the Σ73 (830)[001] symmetric tilt grain boundary in fcc Cu was studied in PBEsol (remark: the same calculation in r2SCAN missed its lab check), where its GBE (grain boundary energy) equals 1.103 J m⁻².
Within RPBE-D3//r²SCAN+rVV10, EtNH2 adsorbed on hydroxylated anatase TiO2(001), with 4.7 terminal OH per nm² (molecular adsorbate, areal density 0.78 nm⁻²) (remark: not checked against measurements; the real surface's reconstruction is left out; at best metastable, as a reacted form is lower in r2SCAN+rVV10) is found to have an E_ads (negative for stable adsorption) of -1.02 eV.
Si-site Cr (Cr_Si) in 4H-carborundum (space group No. 186) (4H polytype, charge -1, spin 3/2, on the quasi-cubic site of Si, about Cs symmetry, nucleus: C with 3 Si at 1.85 to 1.86 Å and 1 Cr at 2.02 Å, 2.02 Å from the atom with the most spin) was studied in DD-PBE0 on HSE06 geometries, where its A_iso(¹³C) equals -15.7 MHz, its ¹³C anisotropic hyperfine parameter b (A∥ = a + 2b) equals 0.59 MHz and its net spin within the atom's Voronoi cell equals -0.024 electrons.
Within B2GP-PLYP-D3(BJ)//ωB97X-D3(BJ), the gas-phase reaction e + CClI3 → CI3 + Cl⁺ + 2e (remark: this method's mean absolute error is over its lab check's limit) is found to have a thermochemical threshold at 0 K of 15.66 eV.
H3O⁺-assisted hydrolytic cleavage of the Ge–O linkage of Ge(OH)3-OSi(OH)3 (a molecular model of SiGe oxide) in water (explicit solvation by 3 further H2O, 1 mol dm⁻³ etchant, by an associative mechanism) was studied in LC-ωPBE-D3(BJ)/SMD//B3LYP-D4 (remark: this method missed its lab check; the change with temperature is unreliable; probably too high, as the hydronium must stay beside the bond), where its log10 of the reaction rate per bond in 1/s from the Eyring equation at 80 °C with 1 M etchant equals 0.4 and its log10 of the reaction rate per bond in 1/s from the Eyring equation at 160 °C with 1 M etchant equals 0.5.
the product complex of the gas-phase silylation Al(N(CH3)2)3 + SiH4 → Al(N(CH3)2)2(SiH3) + HN(CH3)2 (in the singlet electronic state) was studied in ωB97X-D3(BJ), where its Al–N separation for the bond that undergoes scission in the reaction equals 2.06 Å, its Mayer bond order of the Al–N bond broken in the reaction equals 0.53, its H–Si separation for the bond that undergoes scission in the reaction equals 3.39 Å, its Mayer bond order of the H–Si bond broken in the reaction equals 0.00, its r_Al–Si (bond formed during the reaction) equals 2.46 Å and its Al-Si Mayer bond order (bond formed by the reaction) equals 0.95.
Within scalar-relativistic Hartree-Fock, an isolated system of one neutral potassium atom and one neutral indium atom (most stable electronic state found, E = 0 for the dissociated atoms) (remark: not checked against measurements) is found to have an interaction potential at an internuclear distance of 0.25 Å of 9699.9 eV, an interaction potential at an internuclear distance of 0.3 Å of 6471.6 eV, an interaction potential at an internuclear distance of 0.35 Å of 4368.8 eV, an interaction potential at an internuclear distance of 0.4 Å of 3070.4 eV, an interaction potential at an internuclear distance of 0.45 Å of 2229.8 eV and an interaction potential at an internuclear distance of 0.5 Å of 1664.2 eV.
A Ga atom (bonded to 4 O; 3.33 Å from the defect) at an O vacancy (charge +2; the missing O was bonded to 1 In, 1 Ga and 1 Zn; nearest metals Zn at 2.0 Å, In at 2.3 Å, Ga at 2.9 Å, Zn at 3.2 Å and Ga at 3.3 Å) in low-density amorphous InGaZnO4 (4.75 g/cm³) was studied in HSE06 on r²SCAN geometries (remark: such values missed their lab check; a learned potential made the glass), where its nuclear quadrupole coupling constant C_Q of ⁷¹Ga equals 14.2 MHz.
polar o-phase ZrO2 (Pca2_1) doped with Al on 6.25% of cation sites, with 1.56% of the O sites vacant for charge compensation and a further 1.56% vacant uncompensated (no applied stress, random alloy modelled by one Zr30Al2O62 SQS, single-domain, axis convention: 1 the longest axis, 3 parallel to P on the fluorite-referenced branch) was studied in PBEsol (remark: not checked against measurements; uncertain, as one strain is very soft), where its piezoelectric coefficient d33 equals -2.7 pm/V, its piezoelectric coefficient d31 equals -3.3 pm/V, its piezoelectric coefficient d32 equals -2.5 pm/V, its piezoelectric coefficient d15 equals -7.9 pm/V and its piezoelectric coefficient d24 equals 13.3 pm/V.
Within RPBE, one adsorbed Rh atom at a B-type step (triangular microfacet) of Rh(111) with an alternating Rh–Ag step edge (remark: the adatom is metastable, as it's lower once it enters or rearranges the surface; the added element's arrangement is assumed) is found to have a step attachment energy at the ascending step edge, relative to the terrace (negative if bound to the step) of -0.671 eV.
Nb (columbium) was studied in HSE06 (remark: not checked against measurements), where its combined area of the spin-up and spin-down Fermi surfaces equals 75.7 Å⁻², its ⟨v_F⟩ equals 7.79 ×10⁵ m/s and its N(E_F) equals 1.20 states/(eV atom).
a single Cu-for-Al substitution in the surface plane of RuAl(110) with mixed Al/Ru termination was studied in r²SCAN+rVV10 on rescaled rev-vdW-DF2 geometries (remark: the same calculation in rev-vdW-DF2 missed its lab check on pure metals; the slab may have a lower magnetic state), where its Cu-for-Al substitution energy vs. solid copper and aluminum equals 2.21 eV and its segregation energy relative to the equivalent site 4.2 Å below the surface (negative if this site is favored) equals -0.14 eV.
the reaction of ZrCl4 with Si2H6 to form Zr(SiH3)Cl3 and SiH3Cl in the gas phase was studied in ωB97X-D3(BJ), where its S(TS) − S(separated reactants) at 298 K and 1 bar on the singlet spin surface equals -165.6 J/(mol K) and its ΔZPVE from the separated reactants to the singlet TS equals 6.9 kJ/mol.
Within transition-state theory on optB88-vdW//r²SCAN+rVV10, the reaction Hf(NMe2)4 → HfC8H24N4(H)* (in which the surface's O-H bond parts, with what it took from the surface in brackets; Hf(NMe2)4 = tetrakis(dimethylamido)hafnium) at a full inhibitor layer of pivalic acid (bound by tBuCOOH + OH* → C5H9O2* + H2O; 3.3 per nm²), less one molecule per cell, on amorphous HfO2 surface bearing 6.7 OH groups per nm² (surface cell area 1.19 nm², p = 10 Pa) (remark: not checked against measurements; a product has no bond to the surface, and might desorb; an unconfirmed saddle; one patch of a glass that a learned potential made; the product can fall back, so it assumes a further step that takes 1 s; with estimated vibrations) is found to have a log10 of net reaction events per site per second at 150 °C, disregarding competing reactions of -10.6, a log10 of net reaction events per site per second at 250 °C, disregarding competing reactions of -12.3 and a log10 of net reaction events per site per second at 350 °C, disregarding competing reactions of -13.7.
Within ωB97X-D3(BJ), gaseous VBr4⁺ (singlet, cation of: vanadium tetrabromide) is found to have a centre-to-ligand V–Br distance of 2.187 Å, a smallest angle between two V–Br bonds at the same V atom of 109 ° and a widest angle at vanadium between two V–Br bonds of 110 °.
In(acac)3 adsorbed on bare β-Ga2O3(010) (coverage 0.49 per nm², intact) was studied in r²SCAN+rVV10 (remark: partly dissociated, with a bond stretched by over 18%; the surface is metastable, as it has a lower form), where its largest Δd(C-C) on adsorption equals 0.129 Å.
An O atom (neighbours Ga at 1.88 Å (which has 4 O), Ga at 1.91 Å (4 O), Zn at 2.13 Å (4 O), Zn at 2.28 Å (4 O); 2.75 Å from the defect) at interstitial H (charge -1; as H on metal; nearest metals Zn at 1.6 Å, Ga at 2.6 Å, Zn at 2.6 Å, Zn at 3.0 Å and Ga at 3.1 Å) in amorphous Ga-Zn oxide (Ga:Zn = 1:1) was studied in HSE06 ΔSCF on r²SCAN geometries (remark: not checked against measurements; a learned potential made the glass; usually not the lowest form at this charge; without the cell's charged background, about 0.2 eV higher per unit of positive charge), where its ΔE_B(O 1s) with respect to the pristine-film O average equals -0.15 eV.
the step in which adsorbed RhH(PF3)2 and adsorbed H react to give adsorbed Rh(PF3)2 and adsorbed H2 on Al/Rh-terminated RhAl(110) was studied in optB88-vdW//rev-vdW-DF2 (remark: this method puts whole depositions too far uphill), where its ΔE_r (each adsorbed species calculated separately) equals 0.21 eV.
an isolated system of one neutral chlorine atom and one neutral rhodium atom (for the lowest-energy unrestricted determinant found) was studied in scalar-relativistic ωB97M-V (remark: unlike r2SCAN's), where its net unpaired electron count at an internuclear distance of 0.35 Å equals 0.00 and its net unpaired electron count at an internuclear distance of 1 Å equals 0.00.
Within r²SCAN, F on O's site next to a vacancy of O in rutile GeO2 (space group P42/mnm) (in its lowest form at each charge) (remark: the pair may not be bound; its two charges lie on unlike sites or axes; not checked against measurements) is found to have an E(+3/+1) - E_VBM of 1.19 eV, a shift per unit pressure of the (+3/+1) defect level measured from the valence band edge, E_T − E_V of -7 meV/GPa and a pressure coefficient of the depth of the (+3/+1) charge transition level below the conduction band edge of 58 meV/GPa.
Si-site Cu (Cu_Si) in sinoite (disilicon dinitride oxide) (charge -2, spin 1/2, about C1 symmetry, nucleus: N with 2 Si at 1.65 Å and 1 Cu at 1.89 Å, 1.89 Å from the atom with the most spin) was studied in DD-PBE0 on HSE06 geometries, where its isotropic ¹⁴N hfcc equals 7.94 MHz, its b(¹⁴N) in A∥ = a + 2b equals 3.13 MHz, its ¹⁴N nuclear quadrupole coupling constant equals -1.14 MHz and its net spin within the atom's Voronoi cell equals 0.056 electrons.
Within PBEsol ΔSCF on r²SCAN geometries, Sn on Si's site in diamond cubic Si (space group Fd-3m) (charge 0, atom: Si with 3 Si at 2.34 Å and 1 Sn at 2.53 Å, 2.5 Å from the defect) (remark: such values missed their lab check; one k-point can split like atoms by about 0.3 eV; the frozen core may make Si's shifts 10 to 20% too large) is found to have a binding-energy shift of the Si 2p photoemission peak from its position in the defect-free material of -0.13 eV.
CN* on the N-terminated ε-TaN(10-11) surface was studied in RPBE//rev-vdW-DF2 (remark: the same calculation in rev-vdW-DF2 missed its lab check), where its formation energy relative to CH4(g), NH3(g) and H2(g) equals 1.50 eV.
the aqueous cleavage of the Si-O bond of SiF-O at a corner of the cage Si4O6, whose other corners bear H (a cluster model of SiO2) by water (3 additional explicit water molecules, pure water, associative mechanism) was studied in ωB97M-V/SMD//B3LYP-D4 (remark: this method missed its lab check), where its electronic energy change from the isolated reactants to the product complex equals -109.6 kJ/mol.
polar orthorhombic (Pca21) HfO2 with Sn on 3.12% of the cation sites and uncompensated vacancies on 3.12% of the O sites (stress-free, one quasi-random Hf31SnO62 cell) was studied in r²SCAN+rVV10, where its volume/cation equals 33.13 Å3 and its mean polar displacement of the anions from their fluorite sites equals 0.255 Å.
The reaction Si-O + H2 → Si-H + H-O of one molecule with one Si-O bond in amorphous porous organosilicate (SiCOH) with a 2:3 molar ratio of methyl groups to silicon (Si27C18O45H54 structural model) (a single typical 1.62 Å bond between the attacked Si (bound to 3 O, 1 C) and the leaving O (bound to 2 Si, bond angle 139°)) was studied in transition-state theory on r²SCAN+rVV10 (remark: not checked against measurements; the glass is a bond-switching model; no tunnelling or back reaction), where its log10 of the attempt frequency in s⁻¹ at 900 °C, including the zero-point energy factor equals 8.9.
Within r²SCAN, an O atom (bonded to 4 In; 3.58 Å from the defect) at an O vacancy holding one H (charge -1; as H on metal; the missing O was bonded to 2 In, 1 Ga and 1 Zn; nearest metals Zn at 1.8 Å, In at 1.8 Å, Zn at 2.5 Å, In at 2.7 Å and In at 3.5 Å) in amorphous In-Ga-Zn oxide (In:Ga:Zn = 4:1:1) (remark: such values missed their lab check; a learned potential made the glass; it may ionize in a larger cell; metals trap two of the electrons, and in HSE06 such forms are almost never as stable as charge +1) is found to have a C_Q(¹⁷O) of 2.34 MHz and an EFG tensor asymmetry of 0.70.
gaseous LuO⁺ (cation of: lutetium monoxide) was studied in ωB97M-V//ωB97X-D3(BJ), where its multiplicity of the electronic ground state equals 1.
One NH3 molecule in amorphous sp²-bonded BN (at one cell's lowest site, centred 2.39 Å from the nearest atom of the undisturbed glass, closest contact N to B 1.55 Å) was studied in rev-vdW-DF2 on r²SCAN+rVV10 geometries (remark: not checked against measurements; the glass is a bond-switching model; bonds of the glass change; for the intact gas, which may also react with the glass; counted from a lower form of the glass), where its gas insertion energy E_ins (w.r.t. the free gas, negative for binding) equals -3.20 eV.
the reaction CH2CNC* → CH2C* + CN* on Ru(0001) was studied in rev-vdW-DF2 (remark: not checked against measurements), where its ΔE_r (each adsorbed species calculated separately) equals -0.73 eV.
H2 adsorbed on a full inhibitor layer of (dimethylamino)trimethylsilane (bound by SiMe3(NMe2) + H* → SiC3H9* + C2H7N; 2.8 per nm²) on amorphous SiO2 surface bearing 4.1 OH groups per nm² (cell footprint 1.45 nm²) was studied in transition-state theory on HSE06-D3(BJ)//r²SCAN+rVV10 (remark: r2SCAN+rVV10 missed its lab check on layers' densities and losses; one patch of a glass that a learned potential made; the slab has a lower form), where its log10(k_des/s⁻¹) for molecular desorption at 150 °C equals 11.7, its log10(k_des/s⁻¹) for molecular desorption at 250 °C equals 11.6, its log10(k_des/s⁻¹) for molecular desorption at 350 °C equals 11.5 and its log10(k_des/s⁻¹) for molecular desorption at 450 °C equals 11.5.
Within B2GP-PLYP-D3(BJ)//ωB97X-D3(BJ), gaseous RhCl(CO)2 (name: dicarbonylchlororhodium) (remark: not checked against measurements) is found to have a vertical ionisation energy (VIE) of 9.74 eV, an IE_ad of 9.57 eV, an E(neutral) − E(anion) with both at the neutral equilibrium geometry of 1.95 eV, an adiabatic electron affinity EA_ad of 2.46 eV and an anion vertical electron detachment energy (VEDE) of 3.00 eV.